- LiMnZr2F11 (space group C2/m): PBE+U lattice constant a 9.033 Å, b lattice parameter 6.805 Å, c-axis length 7.928 Å, cell angle beta (conventional cell) 116.8 degrees
- In3GaSe3S (space group P3m1), -1.6% biaxial strain in the (0001) plane: PBE+D3(BJ) lattice constant a 3.863 Å, c-axis length 16.48 Å, crystallographic density D_x 5.326 g/cm³, average nearest-neighbor distance 2.571 Å, minimum distance from S to its nearest neighbors 2.531 Å, distance from S to its farthest first-shell neighbor 2.531 Å
- rock-salt SnSb, [111] axis strained uniaxially by -1%: DFT (PBE) lattice constant a 6.177 Å, crystallographic density D_x 6.778 g/cm³, average nearest-neighbor distance 3.088 Å, minimum distance from Sn to its nearest neighbors 3.088 Å, distance from Sn to its farthest first-shell neighbor 3.088 Å [lab value: unstrained SnSb (B1, Fm-3m): density = 6.94 g/cm³; unstrained SnSb (cubic B1, Fm-3m): a = 6.142 Å]
- Ga5As3Sb2 (space group Cm), -1.2% biaxial strain in the (001) plane: DFT (PBEsol) lattice constant a 13.54 Å, b lattice parameter 4.089 Å, c-axis length 10.12 Å, crystallographic density D_x 5.529 g/cm³, average nearest-neighbor distance 2.475 Å, minimum distance from Sb to its nearest neighbors 2.590 Å
- CuNi2O3 (space group C2/m): DFT (PBEsol) lattice constant a 5.100 Å, b lattice parameter 8.786 Å, c-axis length 5.096 Å, crystallographic density D_x 7.118 g/cm³, average nearest-neighbor distance 1.990 Å, cell angle beta (conventional cell) 110.7 degrees
- LaYAl2O6 (space group R32), -0.5% uniaxial strain along [0001]: DFT (PBE) lattice constant a 5.375 Å, c-axis length 12.95 Å, crystallographic density D_x 5.806 g/cm³, average nearest-neighbor distance 2.004 Å, minimum distance from Al to its nearest neighbors 1.908 Å, distance from Al to its farthest first-shell neighbor 1.933 Å
- ZnFe2Se4 (space group Fd-3m), spins alternating (001) planes: DFT (PBE) lattice constant a 10.25 Å, crystallographic density D_x 6.087 g/cm³, average nearest-neighbor distance 2.425 Å
- SnMoS4 (space group P-6m2), +2% equibiaxial strain in (0001): PBE+D3(BJ) lattice constant a 3.434 Å, c-axis length 11.78 Å, crystallographic density D_x 4.732 g/cm³, average nearest-neighbor distance 2.521 Å, minimum distance from Mo to its nearest neighbors 2.474 Å, distance from Mo to its farthest first-shell neighbor 2.474 Å